First-principles data

According to r2SCAN + a Boltzmann size-effect model, FeB-type TiSi (Pnma) ((110) top surface, current along [001], single crystal with fully diffuse surfaces) (remark: not checked against measurements; its bulk resistivity comes from a calculation that missed its lab check) has a resistivity of a 5 nm wide square wire at 295 K of 78.2 micro-ohm cm, a resistivity of a 10 nm wide square wire at 295 K of 49.2 micro-ohm cm and a resistivity of a 20 nm wide square wire at 295 K of 34.3 micro-ohm cm.

At the RPBE + a Boltzmann size-effect model level, L12 Cu₃Au (grain-boundary-free, perfectly rough surfaces (p = 0), orientationally averaged) (remark: not checked against measurements; its bulk resistivity comes from a calculation that missed its lab check) shows a resistivity of a 5 nm wide square wire at 295 K of 21.8 micro-ohm cm, a resistivity of a 10 nm wide square wire at 295 K of 12.6 micro-ohm cm, a resistivity of a 20 nm wide square wire at 295 K of 7.93 micro-ohm cm and a resistivity of a 50 nm wide square wire at 295 K of 5.08 micro-ohm cm.

At the r2SCAN + a Boltzmann size-effect model level, LuNi₄B (P6/mmm, hexagonal) (monocrystalline with (112̄0) top facet, current flow along [0001], zero surface specularity) (remark: not checked against measurements; its bulk resistivity comes from a calculation that missed its lab check) shows a resistivity of a 5 nm wide square wire at 295 K of 18.3 micro-ohm cm, a resistivity of a 10 nm wide square wire at 295 K of 14.1 micro-ohm cm and a resistivity of a 20 nm wide square wire at 295 K of 12.0 micro-ohm cm.

At the r2SCAN + a Boltzmann size-effect model level, full-Heusler LiRhGa₂ (single-crystalline, (110) top surface, in-plane current with I ⟂ [11̄0], specularity parameter p = 0 at all surfaces) (remark: not checked against measurements; its bulk resistivity comes from a calculation that missed its lab check) shows a resistivity of a 5 nm wide square wire at 295 K of 33.6 micro-ohm cm, a resistivity of a 10 nm wide square wire at 295 K of 24.7 micro-ohm cm and a resistivity of a 20 nm wide square wire at 295 K of 20.3 micro-ohm cm.

At the PBEsol + a Boltzmann size-effect model level, half-Heusler MgPtSb (F4̄3m, cubic) (grain-boundary-free, perfectly rough surfaces (p = 0), orientationally averaged) (remark: not checked against measurements; its bulk resistivity comes from a calculation that missed its lab check) shows a resistivity of a 5 nm wide square wire at 295 K of 34.3 micro-ohm cm, a resistivity of a 10 nm wide square wire at 295 K of 22.9 micro-ohm cm, a resistivity of a 20 nm wide square wire at 295 K of 17.1 micro-ohm cm and a resistivity of a 50 nm wide square wire at 295 K of 13.8 micro-ohm cm.

According to r2SCAN + a Boltzmann size-effect model, Pd₂B (Pnnm, orthorhombic) (grain-boundary-free, perfectly rough surfaces (p = 0), orientationally averaged) (remark: not checked against measurements; its bulk resistivity comes from a calculation that missed its lab check) has a resistivity of a 5 nm wide square wire at 295 K of 44.3 micro-ohm cm, a resistivity of a 10 nm wide square wire at 295 K of 28.7 micro-ohm cm, a resistivity of a 20 nm wide square wire at 295 K of 20.8 micro-ohm cm and a resistivity of a 50 nm wide square wire at 295 K of 16.2 micro-ohm cm.

At the r2SCAN + a Boltzmann size-effect model level, Mg2Ni3Si (R-3m) ((10-10) top surface, current in that plane and perpendicular to [-12-10], single crystal with fully diffuse surfaces) (remark: not checked against measurements; its bulk resistivity comes from a calculation that missed its lab check) shows a resistivity of a 5 nm wide square wire at 295 K of 21.8 micro-ohm cm, a resistivity of a 10 nm wide square wire at 295 K of 14.1 micro-ohm cm and a resistivity of a 20 nm wide square wire at 295 K of 10.3 micro-ohm cm.

At the r2SCAN + a Boltzmann size-effect model level, Ag₂ScAl (Fm3̄m, cubic) (single-crystalline, (001) top surface, in-plane current with I ⟂ [110], specularity parameter p = 0 at all surfaces) (remark: not checked against measurements; its bulk resistivity comes from a calculation that missed its lab check) shows a resistivity of a 5 nm wide square wire at 295 K of 49.8 micro-ohm cm, a resistivity of a 10 nm wide square wire at 295 K of 32.7 micro-ohm cm and a resistivity of a 20 nm wide square wire at 295 K of 24.4 micro-ohm cm.

According to r2SCAN + a Boltzmann size-effect model, D022 NbPd₃ (single-crystalline, (110) top surface, in-plane current with I ⟂ [11̄1], specularity parameter p = 0 at all surfaces) (remark: not checked against measurements; its bulk resistivity comes from a calculation that missed its lab check) has a resistivity of a 5 nm wide square wire at 295 K of 42.8 micro-ohm cm, a resistivity of a 10 nm wide square wire at 295 K of 28.3 micro-ohm cm and a resistivity of a 20 nm wide square wire at 295 K of 20.9 micro-ohm cm.

At the r2SCAN + a Boltzmann size-effect model level, hcp Pb (P63/mmc) ((11-20) top surface, current along [0001], single crystal with fully diffuse surfaces) (remark: not checked against measurements; the phonons aren't converged; the lattice has imaginary phonons at 295 K in one or more functionals) shows a resistivity of a 5 nm wide square wire at 295 K of 34.2 micro-ohm cm, a resistivity of a 10 nm wide square wire at 295 K of 29.8 micro-ohm cm and a resistivity of a 20 nm wide square wire at 295 K of 27.3 micro-ohm cm.

At the r2SCAN + a Boltzmann size-effect model level, YPd₂Si₂ (I4/mmm, tetragonal) (single-crystalline, (101) top surface, in-plane current with I ⟂ [010], specularity parameter p = 0 at all surfaces) (remark: not checked against measurements; its bulk resistivity comes from a calculation that missed its lab check) shows a resistivity of a 5 nm wide square wire at 295 K of 23.6 micro-ohm cm, a resistivity of a 10 nm wide square wire at 295 K of 17.0 micro-ohm cm and a resistivity of a 20 nm wide square wire at 295 K of 13.6 micro-ohm cm.

At the r2SCAN + a Boltzmann size-effect model level, Mg (I4/mmm) ((100) top surface, current along [001], single crystal with fully diffuse surfaces) (remark: not checked against measurements; in this method it relaxed into a higher symmetry; the lattice has imaginary phonons at 295 K in one or more functionals) shows a resistivity of a 5 nm wide square wire at 295 K of 21.2 micro-ohm cm, a resistivity of a 10 nm wide square wire at 295 K of 12.2 micro-ohm cm and a resistivity of a 20 nm wide square wire at 295 K of 7.65 micro-ohm cm.